Calculated properties

* ZrAlCuS₄ [Imma]: r²SCAN shifted to the HSE06 gap long-wavelength refractive index 3.04, ε∞ 9.22, optical constant n at 589 nm 3.12, zero-frequency electronic birefringence Δn(0) 0.295, 589 nm birefringence 0.426, direct optical absorption onset E_onset at 1 μm⁻¹ 0.93 eV
* Au₈Mg₂Sc [C2/m]: r²SCAN Bader volume averaged over Sc sites 10.2 Å^3, Bader volume averaged over Mg sites 5.6 Å^3, Bader volume averaged over Au sites 21.5 Å^3
* Zn₂AgMg₄ [R3̄m]: r²SCAN width of the energy range where the principal components of Re ε differ in sign 0.00 eV, average imaginary part of the interband relative permittivity (800–2500 nm) 34
* ZnPtPdLa₂ [P2₁/m]: r²SCAN bulk resistivity times mean free path along the axis where the product is largest 30.9 ×10⁻¹⁶ Ω m²